Computed values

tetragonal ordered CaMgSi0.25Ge0.75 (No. 107); DFT (LDA) (remark: doubtful: it includes the strain energy of another functional's geometry); ΔH_mix relative to CaMgGe (P4/nmm) and CaMgSi (P4/nmm): 0.023 meV per atom
tetragonal ordered CaMgSi0.75Ge0.25 (No. 107); DFT (r2SCAN); ΔH_mix relative to CaMgGe (P4/nmm) and CaMgSi (P4/nmm): -0.036 meV per atom